Computed values

* BiIn4Te3 (space group I4/mmm), (100) surface: r²SCAN adsorption energy of whole H2O in r2SCAN -0.37 eV
* CuHg2GaS4 (space group No. 82), neutral point defect v_S: HSE change of the net moment by a vacancy 0.00 μB